{"formula": "scheelite-type calcium molybdate", "case": "N on the O site, x_N = 6.25%", "xc": "DFT-PBEsol", "total spin moment per cell [Bohr magnetons]": 1, "highest spin magnetic moment among all atomic sites [Bohr magnetons]": 0.619}